Simulation summary

At the PBEsol level, Ca2In2O5 (space group C2/c, No. 15) shows a shortest distance from In to another atom of 2.022 Å.